DFT results

rhombohedral Ca₂SCl₂ (R3̄m), two-dimensional crystal, 2 layers; r²SCAN+D4; IP 7.4 eV
corundum-type V2O3 (R-3c), C substituting for O, 1 in 24; PBEsol; density of states within about 0.4 eV of the Fermi energy 0.548 states/eV per atom; spin polarization near the Fermi level 29.15 %; net spin magnetic moment per cell 15.72 μ_B; maximum site-projected spin moment 0.958 μ_B
trigonal TaNbW₂Se₈ (P3m1), In substituting for W (site 2 of 2), 1 in 8; HSE06 (remark: doubtful: the cells may differ in a second way, such as a distortion that only some of them made, so their differences needn't come from the stated change); density of states within about 0.4 eV of the Fermi energy 0.357 states/eV per atom
tetragonal MgLa₂Pd₃As₄ (P4̄m2); r²SCAN-L; density of states within about 0.4 eV of the Fermi energy 0.349 states/eV per atom
TaNbMo2 (P4/mmm), (110) surface, 6.8 Å film; LDA (remark: doubtful: it includes the strain energy of another functional's geometry); surface energy per unit area 3.2 J m⁻²
triclinic Ag₈SiGe₃S₁₂ (P1); r2SCAN (remark: doubtful: the cell and its end members may not have kept one structure); ΔE_mix vs. P21/c Ag₂SiS₃ and P21/c Ag₂GeS₃ 0.568 meV/atom
trigonal Ba₃AlSn₂O₉ (P3̄m1), neutral H interstitial, 30-atom cell; r²SCAN+SOC; density of states within about 0.4 eV of the Fermi energy 0.424 states/eV per atom
CeH2P2O6 (P-3m1), sheet, 3 layers; HISS; calculated energy gap 4.0 eV